DFT (LDA) run on Ge2Sn2SeTe3 (No. 123) finished: formation energy from the elements = -0.1 eV/atom